Simulation summary

Within r²SCAN, the (1 0 1) facet of Nb3Ru5B2 [P4/mbm] is found to have a surface energy of 3.21 J/m².

The (1 0 1) facet of TcFe4 [Fmmm] was studied in r²SCAN, where its surface energy equals 2.64 J/m².

Within r²SCAN, the (0 1 0) facet of Ca2Ga3 [Immm] is found to have a surface energy of 0.65 J/m².

The (1 0 1) facet of Ca2GeO4 [Pbam] was studied in r²SCAN, where its surface energy equals 0.76 J/m².

The (1 0 3) facet of Sb4Se3S3 [P21/m] was studied in r2SCAN+rVV10, where its surface energy equals 0.26 J/m².

Within r²SCAN, the (0 0 1) facet of HfTa2B4 [Immm] is found to have a surface energy of 4.05 J/m².

The (1 0 1) facet of Ti2FeRu4RhB2 [P2/m] was studied in r²SCAN, where its surface energy equals 2.64 J/m².

The (2 3 1) facet of PdZn4 [I4/m] was studied in r²SCAN, where its surface energy equals 1.09 J/m².

Within r2SCAN+rVV10, the (0 2 1) facet of BaPt4GaGe [Cmmm] is found to have a surface energy of 1.24 J/m².

Within r²SCAN, the (1 0 0) facet of cubic perovskite BaMoO3 is found to have a surface energy of 1.30 J/m².

The (2 0 -1) facet of Ta11RuSi24 [C2] was studied in r²SCAN, where its surface energy equals 2.13 J/m².

The (2 1 0) facet of Al5Se8 [F-43m] was studied in r2SCAN+rVV10 (remark: perhaps lowered by a distortion), where its surface energy equals 0.36 J/m².

Within r2SCAN+rVV10, the (1 2 0) facet of TlBrCl [Fmm2] is found to have a surface energy of 0.15 J/m².

The (0 0 1) facet of alpha-Zr5Si4 was studied in r²SCAN, where its surface energy equals 2.03 J/m².

The (30-31) surface of ErAgPb [P-62m] was studied in r²SCAN, where its surface energy equals 1.03 J/m².

Within r²SCAN, the (1 0 3) facet of Ag16MgZn7Si8Se32 [I-4] is found to have a surface energy of 0.43 J/m².

Within GGA-PBEsol, the (1 1 0) facet of Hf3Ge2 [P4/mbm] is found to have a surface energy of 2.23 J/m².

The (10-14) surface of rhombohedral BiFeO3 [R3c] was studied in r2SCAN+U, where its surface energy equals 1.02 J/m².

Within r²SCAN, the (0 1 0) facet of orthorhombic SrPbO3 (remark: may be polar) is found to have a surface energy of 0.99 J/m².

The (1 1 3) facet of SrNi5As3 [Cmcm] (spin-unpolarized) was studied in r²SCAN, where its surface energy equals 1.17 J/m².

The (0 0 1) facet of Zr3P [P42/n] was studied in GGA-PBEsol, where its surface energy equals 2.01 J/m².

Within r²SCAN, the (1 0 0) facet of ZnGaAlS4 [I-4] is found to have a surface energy of 0.69 J/m².

Within r2SCAN+rVV10, the (001) surface of LaPS [Pnma] is found to have a surface energy of 0.69 J/m².

Within r²SCAN, the (1 -1 0) facet of Ca32ZrTi7N32 [P1] is found to have a surface energy of 1.10 J/m².